Computed values

L12 PdAu3 by r2SCAN+rVV10 => average volume per atom 16.6 Å³/atom
Mo2SeTe3 (space group P3m1), Bi substituting for Te (site 2 of 3), 16.7% Bi by rev-vdW-DF2 (remark: doubtful) => net μ_spin per cell 0.125 Bohr magnetons, largest on-site spin moment 0.088 Bohr magnetons
SnSi3CGe3 (space group #8), (010) surface, d_slab = 9.5 Å by PBEsol (remark: doubtful: it includes the strain energy of another functional's geometry) => surface energy 0.81 J/m²
Li4Mg8Ga3Ag (space group Pm-3m) by revTPSS => calculated bandgap 0.00 eV
CdZn3O4 (space group Cm), (010) surface, 6.6 Å film by PBE => CBM depth below vacuum 4.60 eV
half-Heusler TiCoSb, point defect Te_Sb, 1 of 8 replaced by PBEsol => unit-cell edge length a 5.819 Å, ⟨d⟩ from the doped site to its 4 NNs 2.498 Å, volumetric strain based on volume per atom 0.069 %
BaScAlB2O7 (space group #146) by PBEsol => compression modulus 82 GPa
ZrNbCN (space group #160), (11-20) surface, d_slab = 4.8 Å by r²SCAN (remark: doubtful: it includes the strain energy of another functional's geometry) => surface energy 3.03 J/m²
LaCoAl4 (space group #51), (001) surface, d_slab = 13.8 Å by PBEsol => average DOS within approximately ±0.2 eV of the Fermi level 0.445 states/eV per atom
MoPb2 (space group #181), (0001) surface, d_slab = 5.0 Å by EAM (force field) => surface energy 0.11 J/m²
KYS2 (space group #166), (11-20) surface, d_slab = 4.1 Å by HSE06 => CBM depth below vacuum 1.96 eV
ordered Ta0.5Nb0.5C (space group #166), point defect Mo_Nb, 1 of 7 replaced by r²SCAN => average DOS within approximately ±0.4 eV of the Fermi level 0.305 states/eV per atom
FeS2, film, in (001) orientation,, thickness ≈ 8 Å, Te substituted for the outermost S by r²SCAN => ionization potential (IP) 4.59 eV
ordered In0.5Ga0.5AlSe2.5S0.5 (space group #6) by PBEsol => m_h* (harmonic average over directions) 0.717 m_0, energy of mixing ΔE_mix (reference states: InGaAl2Se6 and InGaAl2S6, both in space group Pm) 11.82 meV atom⁻¹
TiW2 (space group #65), (010) surface, d_slab = 6.7 Å by r²SCAN => surface energy 2.91 J/m²
beta-Ag2Te (space group #14), (010) surface, d_slab = 9.1 Å by vdW-DF-cx (remark: doubtful: it includes the strain energy of another functional's geometry) => surface energy 0.48 J/m²
PbSnO2 (space group #99), free-standing 2D crystal, 3L by HSE06@PBE => calculated minimum direct band gap 0.963 eV
CoAg (space group #166), (11-20) surface, d_slab = 4.1 Å by PBE => surface energy 1.17 J/m²
Pd4Ni2Sn2Ge (space group Pm) by MACE-MPA-0 (machine-learned potential) => Debye temperature from elastic constants 223.3 K
Ca3SnTa4O14 (space group #166) by LDA => m_e* 0.75 m_0
MgFeF4 (space group Cmmm), (010) surface, 13.7 Å film by PBEsol => work function Φ 4.60 eV
PbBr2, point defect Sb_Pb in a sheet, Sb doping level: 6.25% by PBE => net μ_spin per cell 1 Bohr magnetons, largest on-site spin moment 0.219 Bohr magnetons
TiSiO4 (space group #5), point defect Ga_Si, 1 of 6 replaced by PBEsol+U (remark: doubtful) => net μ_spin per cell 0.975 Bohr magnetons
In2NAs (space group P3m1), (11-20) surface, 5.8 Å film by PBEsol => CBM depth below vacuum 4.64 eV